RPBE run on Sr2Ag6In (space group P-3m1, no. 164), compare: mixture finished: volume in RPBE = 25.23 Å³ per atom, formation energy in RPBE = -0.233 eV per atom
r²SCAN+rVV10 run on SmIrIn2 (space group Cmcm) (remark: 4f levels left out) finished: calculated band gap = 0.00 eV
r²SCAN run on Sr2Pt4In3 (space group Cmce) finished: formation energy = -0.81 eV per atom
r²SCAN run on Ca3Ga3Si2 (space group Cmcm, no. 63) finished: mean energy of a set of vacancies = 0.67 eV
r²SCAN run on Ti6CO2 (space group P-31m, no. 162), (10-11)-oriented surface finished: surface energy = 2.13 J/m²
PBEsol run on SrCu2O2 (space group I41/amd, no. 141) finished: density = 5.73 g/cm³, energy above competing phases = 29 meV/atom [lab value: density = 5.51 g/cm³ (single crystal, direct density measurement)]
r²SCAN run on HfZr3C2 (space group R-3m) finished: density = 7.72 g/cm³, cohesive energy = 7.17 eV/atom, states at Fermi level = 0.534 per eV per atom
r²SCAN run on CeIrCu (space group Imma) finished: formation energy = -0.54 eV per atom